Within DD-r2SCANH, rhombohedral NaN3 is found to have a calculated energy gap of 7.8 eV. Within DFT-PBEsol, tetragonal Au2Ca in I4/mmm, tetragonal is found to have a calculated energy gap of 0.0 eV. Within DFT-HSE06, rhombohedral SnCaSe2 in R-3m, rhombohedral is found to have a calculated energy gap of 1.4 eV. When UB2C (R-3m) is measured, the band gap is 0 eV (β, rhombohedral, a metal, no gap). UB2C in R-3m was studied in DFT-r2SCAN, where its calculated energy gap equals 0.0 eV.